First-principles data

Formula & System & Theory & Remark & Result \\
\hline
methylated amorphous SiO2 (a model of SiOCH), with 2.8 Si-CH3 and 1.4 OH per nm² & reaction O-H* + AsH3 → O-AsH2* + H2, 1.45 nm² cell & r2SCAN+rVV10 & one patch of a glass that a learned potential made; the slab may have a lower form & Bader charge of the reacting O atom at the transition state -1.42 e; Bader charge of the reacting As atom at the transition state 1.03 e \\
InGaZnO$_4$ (amorphous, low density, 5.53 g/cm³) & Ga atom (bonded to 4 O at 1.82 to 1.93 Å), undefected host, quenched structure no. 1 & r2SCAN with semicore states & such values missed their lab check; a learned potential made the glass & ⁷¹Ga C_Q 19.9 MHz \\